Computed values

Y2Rh5P2 (yttrium rhodium phosphide) (P4/mmm)
functional: rev-vdW-DF2
mean density of states in a window of roughly ±0.4 eV centred on E_F: 0.480 states/eV per atom

SnAs (tin arsenide), (10-10)-oriented film, ~10 Å thick
functional: DFT (LDA)
remark: doubtful
mean density of states in a window of roughly ±0.2 eV centred on E_F: 0.460 states/eV per atom

BeSnSb2 (beryllium tin antimonide) (I-42d), (110)-oriented surface, film 10.7 angstroms in thickness
functional: rev-vdW-DF2
remark: doubtful: it includes the strain energy of another functional's geometry
E_surf: 0.76 J m-2

BaIrAs2 (Cmcm)
functional: DFT-PBEsol
Debye temperature from elastic constants: 231.8 K